Computed values

HSE06+D3 run on ZnS₂C₂O₆F₆ [R3̄], free-standing 2D crystal, 2 layers finished: electron affinity = 1.03 eV
r2SCAN meta-GGA run on HfVO₄ [P2/c], (010) face, 10.2 Å film finished: electron affinity = 5.51 eV
r2SCAN meta-GGA run on Li₂TlMnBr₆ [P1̄], (100) face, 15.6 Å film (remark: doubtful: the cells may differ in a second way, such as a distortion that only some of them made, so their differences needn't come from the stated change) finished: electron affinity = 6.39 eV
r2SCAN meta-GGA run on Sc₂Se₃ [P2₁/m], (010) face, 3.8 Å film finished: electron affinity = 4.21 eV
SOGGA run on CaZrP₂ [R3m], (112̄0) face, 3.8 Å film finished: electron affinity = 3.78 eV
SOGGA run on ZrTi₂Sn₂S₁₀ [C2/m], free-standing 2D crystal, 2 layers finished: electron affinity = 5.82 eV
DFT (PBEsol) run on KZn4P3 [R-3m], (11-20) surface, 4.0 Å film finished: electron affinity = 2.58 eV
r2SCAN meta-GGA run on Cs₃Te₂Se₂ [P1̄], (110) face, 8.8 Å film finished: electron affinity = 2.20 eV
DFT (PBEsol) run on ZnSi2O5 [Cmcm], (001) surface, 14.6 Å film finished: electron affinity = 4.39 eV
rVV10 run on VNICl₃ [P1̄], free-standing 2D crystal, 1 layer finished: electron affinity = 5.60 eV
AM05 run on CaMg₂P₂O₈ [P3̄], (101̄1) face, 7.7 Å film finished: electron affinity = 1.58 eV
r2SCAN meta-GGA run on Sr₄PbS₅ [I4/m], (110) face, 20.0 Å film finished: electron affinity = 1.30 eV
HISS run on MgV2O2F8 [C2/m], sheet, 3 layers finished: electron affinity = 5.55 eV
rVV10 run on Sr₂ZnO₂I₂ [I4/mmm], free-standing 2D crystal, 2 layers finished: electron affinity = 4.05 eV
HISS run on NiPtO₃ [R3̄], (112̄0) face, 5.1 Å film (remark: not the ground state) finished: electron affinity = 6.15 eV
DFT (PBEsol) run on Mg₂Zn₃S₅ [Imm2], (100) face, 3.9 Å film finished: electron affinity = 3.24 eV